DFT (PBEsol) predicts that BaTa2O6 (P4/mmm) has a formation enthalpy of -3.1 eV atom⁻¹.